Crystal; Space group; Functional; Result
C15 HfCo2; Fd-3m; BEEF-vdW; "spin contribution to the Hf magnetic moment 0.19 Bohr magnetons; spin contribution to the Co magnetic moment 0.97 Bohr magnetons"
C15 HfZn2; -; HSEsol; spin contribution to the Hf magnetic moment 0.59 Bohr magnetons
C14 Laves phase HfMn2; -; PBEsol; "spin contribution to the Hf magnetic moment 0.05 Bohr magnetons; spin contribution to the Mn magnetic moment 0.71 Bohr magnetons"